First-principles data

Compound & Space group & System & Method & Displacement of Fe from the lattice site [Å] \\
\hline
3C-SiC & F-43m & Fe on Si's site, charge +1, 1 unpaired electron & r²SCAN & 0.00 \\
diamond (C) & - & substitutional Fe (Fe_C), neutral & r²SCAN & 0.00 \\